Crystal; Space group; System; Method; Result
hafnium germanate (HfGeO4); Cmmm, No. 65; -; PBEsol; electron band mass 0.33 m0
TaTi3Si4; Pmmm, No. 47; at p = 3 GPa; LAK; theoretical E_gap 0.00 eV